Computed values

* β-ZrSi (Cmcm, orthorhombic), partner: GaN(10-10), face: (0 1 0): r²SCAN+rVV10 with HSE06's edges Schottky barrier for electrons against GaN(10−10) by r2SCAN+rVV10 with HSE06's edges 1.39 eV, Schottky barrier for holes against GaN(10−10) by r2SCAN+rVV10 with HSE06's edges 1.86 eV
* tetragonal BiOCl(001)/tetragonal AuI(001): r²SCAN+rVV10 work of separation 0.187 J/m², shortest distance across 3.56 Å, interface dipole 0.0175 eV
* orthorhombic AlInN2(010) [wurtzite (10-10)] with a monoclinic HfO2(10-1) overlayer, lattice match 2: r²SCAN+rVV10 with HSE06 band edges valence offset (film less substrate) -1.33 eV, conduction offset (film less substrate) 1.82 eV
* In0.875Ga0.125As–In0.75Al0.25As heterointerface, coherently strained to (001)-oriented In0.625Al0.375As: HSE06 + SOC electron barrier from the first layer into the second 0.335 eV, hole barrier from the first layer into the second 0.168 eV, calculated first layer's gap 0.362 eV, calculated second layer's gap 0.866 eV
* Immm Na2PtO2(001) on P213 FeSi(110): r²SCAN+rVV10 work of separation 1.23 J/m², shortest distance across 1.79 Å, interface dipole -3.91 eV
* tetragonal CoSn2(110)/orthorhombic MoO3(100) interface: r²SCAN+rVV10 with HSE06 band edges (remark: this method failed a lab check: a barrier's change between two metals on one substrate) electron barrier 0.263 eV, hole barrier 2.94 eV
* Sb(0001) on C-ended W2C(110) (ζ-Fe2N structure): r²SCAN+rVV10 work of separation 1.24 J/m², contact angle 0 degrees, spacing 2.35 Å
* BiMg9In15Sn7N32 (Cm), (110) surface: DFT-r2SCAN surface energy 1.56 J/m²
* Fm-3m Ag(110) on Pbcn CaB2O4(001): r²SCAN+rVV10 (remark: this method failed a lab check: work of separation) work of separation 0.481 J/m²
* KY2NiC5 (Pmn21, orthorhombic): DFT-r2SCAN volume 16.2 Å³ per atom
* V4N (P3121, trigonal): DFT-r2SCAN shear modulus 62 GPa, Young's modulus 172 GPa
* rhombohedral RbLuSe2(10-14) with a cubic CsBr(110) overlayer: r²SCAN+rVV10 with HSE06 band edges valence offset (film less substrate) -1.87 eV, conduction offset (film less substrate) 1.04 eV